Calculations on CsRbCuAuCl6 (space group I-4m2) with r2SCAN yield an onset of strong absorption (10 per μm) of 0.520 eV, a refractive index at 589 nm of 1.033, a refractive index at 193 nm of 1.758 and an extinction coefficient at 193 nm of 0.184.
Calculations on ordered Zr0.5Ti0.5SiO4 (space group I-4m2) with MN15-L yield an onset of strong absorption (10 per μm) of 3.986 eV, a reflectance at 589 nm of 12.62 %, a refractive index at 589 nm of 2.102, an extinction coefficient at 589 nm of 0.000, a refractive index at 193 nm of 2.233 and an extinction coefficient at 193 nm of 0.646.
With EV93, we obtain for RbMgBO3 (space group P213) an onset of strong absorption (10 per μm) of 6.745 eV, a reflectance at 589 nm of 5.561 %, a refractive index at 589 nm of 1.617, an extinction coefficient at 589 nm of 0.000, a refractive index at 193 nm of 1.915 and an extinction coefficient at 193 nm of 0.103.
Calculations on Se2Te (space group C2) with EV93 (remark: doubtful) yield an onset of strong absorption (10 per μm) of 0.896 eV.
With PBEsol, we obtain for FrLi2AgS2 (space group C2/m) an onset of strong absorption (10 per μm) of 3.050 eV, a reflectance at 589 nm of 14.11 %, a refractive index at 589 nm of 2.204, an extinction coefficient at 589 nm of 0.000, a refractive index at 193 nm of 1.419 and an extinction coefficient at 193 nm of 0.736.
With r2SCAN, we obtain for Nb substituting for Bi in SrBi2O6 (space group P-31m) (25% Nb) an onset of strong absorption (10 per μm) of 2.753 eV, a reflectance at 589 nm of 16.72 %, a refractive index at 589 nm of 2.383, an extinction coefficient at 589 nm of 0.022, a refractive index at 193 nm of 2.165 and an extinction coefficient at 193 nm of 0.888.
Calculations on LiMg2InSe4 (space group Ama2) with B3PW91 yield an onset of strong absorption (10 per μm) of 3.794 eV, a reflectance at 589 nm of 15.04 %, a refractive index at 589 nm of 2.267, an extinction coefficient at 589 nm of 0.000, a refractive index at 193 nm of 2.864 and an extinction coefficient at 193 nm of 1.214.
With r2SCAN, we obtain for CeLuGa2O6 (space group R32) an onset of strong absorption (10 per μm) of 5.147 eV, a reflectance at 589 nm of 13.16 %, a refractive index at 589 nm of 2.139, an extinction coefficient at 589 nm of 0.006, a refractive index at 193 nm of 2.645 and an extinction coefficient at 193 nm of 0.445.
Calculations on SrInGaS4 (space group I222) with PBEsol yield an onset of strong absorption (10 per μm) of 3.097 eV, a reflectance at 589 nm of 22.04 %, a refractive index at 589 nm of 2.770, an extinction coefficient at 589 nm of 0.000, a refractive index at 193 nm of 2.123 and an extinction coefficient at 193 nm of 2.190.
Calculations on BeZn4Te5 (space group Cm) with HSE06 yield an onset of strong absorption (10 per μm) of 3.270 eV, a reflectance at 589 nm of 23.71 %, a refractive index at 589 nm of 2.898, an extinction coefficient at 589 nm of 0.000, a refractive index at 193 nm of 1.833 and an extinction coefficient at 193 nm of 2.455.
With CAM-B3LYP, we obtain for CsHg2TlTeSe3 (space group P1) an onset of strong absorption (10 per μm) of 4.874 eV, a reflectance at 589 nm of 14.03 %, a refractive index at 589 nm of 2.197, an extinction coefficient at 589 nm of 0.000, a refractive index at 193 nm of 2.424 and an extinction coefficient at 193 nm of 1.348.
Calculations on M'-YTaO4 (space group P2/c) with mBJ yield an onset of strong absorption (10 per μm) of 5.902 eV, a reflectance at 589 nm of 11.35 %, a refractive index at 589 nm of 2.016, an extinction coefficient at 589 nm of 0.000, a refractive index at 193 nm of 2.935 and an extinction coefficient at 193 nm of 0.736.